First-principles data

Q: What does PBEsol give for the (111) surface plane of Au (Fm-3m) (14.2 Å thick film) (remark: doubtful)?
A: The work function is 5.26 eV.
Measurements on it find a work function of 5.3 eV (single crystal, (111) face).

Q: What does PBE give for the (001) surface plane of HgAg2Sr (Cmcm) (7.5 Å thick film)?
A: The work function is 3.61 eV.